Simulation summary

| Formula | Space group | System | Theory | Result | experimental value |
|---|---|---|---|---|---|
| rhombohedral Sc5U3S8 | #166 | - | r²SCAN+rVV10 | maximum on-site magnetic moment 2.24 μ_B; J_s 0.32 T; abs(P(E_F)) 33 %; energy gain of the FM state over the most stable alternative spin configuration 6 meV per magnetic atom | - |
| vacancy-ordered double perovskite Rb2ZrCl6 | - | - | HSE | computed band gap 4.8 eV | - |
| orthorhombic La3Al | #63 | - | r²SCAN | calculated density 5.70 g/cm3; E_coh per atom 4.03 eV/atom; total DOS at the Fermi energy 1.10 per eV per atom | La3Al (hexagonal, P63/mmc): density 5.971 g/cm³ (X-ray density) |
| Be2CrO4H | P-3m1 | - | HSE | computed smallest direct gap 5.33 eV | - |
| tetragonal Li2ZnSiS4 | #82 | - | HSE | computed smallest direct gap 4.57 eV; calculated density 2.51 g/cm3; energy above the lowest-energy combination of other phases -24 meV per atom | - |
| cubic RbNiBr3 | #221 | - | r²SCAN+rVV10 | computed smallest direct gap 1.18 eV | - |
| monoclinic Li3Lu4AuO8 | #6 | - | HSE | total magnetic moment per atom 0.0 μB per atom | - |
| monoclinic Rb2MnO4 | #12 | kelvin: 600 | PBEsol+DMFT on the frontier bands at 600 K, paramagnetic | paramagnetic DMFT energy gap in a low-energy model of the frontier bands 4.4 eV; persistent local magnetic moment along one axis in the paramagnetic state (frontier-band DMFT) 1 μ_B; instantaneous local moment √⟨m_z²⟩ from DMFT for the frontier bands 1 μ_B | - |
| tetragonal URuIr2 | #123 | - | r²SCAN | atomic volume 16 Å^3/atom | - |
| orthorhombic TcSb | #62 | - | r²SCAN | atomic volume 18 Å^3/atom | - |
| tetragonal Cs3AuO2 | #136 | - | HSE | computed band gap 3.1 eV | - |
| monoclinic Ba3NS | #12 | - | HSE | atomic volume 35 Å^3/atom | - |